With DFT-PBEsol, we obtain for MnVO3 (space group R-3) (at a pressure of 3 GPa) a net spin moment of 0.80 μB per atom. Calculations on NbVNi (space group Amm2) with DFT-PBE yield a net spin moment of 0.00 μB per atom. With DFT-r2SCAN, we obtain for Mn6RuPdN2 (space group P4/mmm) (+1.5% biaxial strain in the (001) plane) a net spin moment of 2.04 μB per atom. With PW91, we obtain for MnFe6Pt (space group Cmmm) (at a pressure of 4.5 GPa) a net spin moment of 2.18 μB per atom.